First-principles data

Calculations on substitutional Ca on the Hf site neighboring substitutional Ta on the Hf site (Ca_{Hf}–Ta_{Hf}) in monoclinic hafnium dioxide (P21/c, No. 14) (charge 0, spin 1/2, about C1 symmetry, nucleus: Hf with 7 O at 1.97 to 2.38 Å, 2.11 Å from the atom with the most spin) with HSE06 (remark: this charge is never the stable one; the isotropic part lacks core polarization) yield a principal ¹⁷⁷Hf hyperfine value (smallest in size) of -21.0 MHz, a principal ¹⁷⁷Hf hyperfine value (middle in size) of -24.8 MHz and a principal ¹⁷⁷Hf hyperfine value (largest in size) of -26.9 MHz.